{"formula": "reaction ZrCpCl3* + Al* → ZrCpCl2* + AlCl* on Al-terminated D023-ZrAl3(110)", "xc": "r2SCAN+rVV10//rev-vdW-DF2", "remark": "the same calculation in rev-vdW-DF2 missed its lab check", "reaction barrier referenced to the separately adsorbed reactants [eV]": 0.67}
{"formula": "the reaction Ru(CH3)Cp(CO)2* + O* → Ru(CH3)Cp(CO)* + CO2* on Ru(0001) precovered with 10.1 O per nm²", "case": "1.59 nm² cell", "xc": "optB88-vdW//rev-vdW-DF2", "remark": "the same calculation in rev-vdW-DF2 missed its lab check on clean surfaces' barriers; the barrier may be too high, as the path starts above the reactants' lowest state; the barrier may be too low, as DFT didn't follow the whole path; DFT didn't follow the whole path", "reaction barrier referenced to the separately adsorbed reactants [eV]": 1.48}
{"formula": "*IrF6 + *Si → *IrF5 + *SiF on Ir(100)", "xc": "r2SCAN+rVV10//rev-vdW-DF2", "remark": "the same calculation in rev-vdW-DF2 missed its lab check; the path may rise further; only an estimate, as no saddle converged", "reaction barrier referenced to the separately adsorbed reactants [eV]": 0.12}
{"formula": "elementary step RhCl(CO)2* + Al* ⟶ Rh(CO)2* + AlCl* on Al-precovered Rh(211) at 5.6 Al per nm²", "case": "slab area 1.07 × 10⁻¹⁴ cm² per cell", "xc": "rev-vdW-DF2", "remark": "this method missed its lab check on clean surfaces' barriers; a ligand is bound by another atom than usual; an adsorbed state may be short-lived; it may split as it lands", "reaction barrier referenced to the separately adsorbed reactants [eV]": 0.18}
{"formula": "elementary step N2H4* + Cl* ⟶ NH2NH* + HCl* on Cl-precovered Mo(110) at 5.3 Cl per nm²", "case": "slab area 1.12 × 10⁻¹⁴ cm² per cell", "xc": "RPBE//rev-vdW-DF2", "remark": "the layer rearranges into a higher form than its reference, and a lower one may exist", "reaction barrier referenced to the separately adsorbed reactants [eV]": 1.10}
{"formula": "elementary step cyclo[C(CHO)CHCHCHCH]* + O* -> cyclo[C(CO)CHCHCHCH]* + OH* on the Pt(111) surface", "xc": "r2SCAN+rVV10//rev-vdW-DF2", "remark": "the same calculation in rev-vdW-DF2 missed its lab check", "reaction barrier referenced to the separately adsorbed reactants [eV]": 1.43}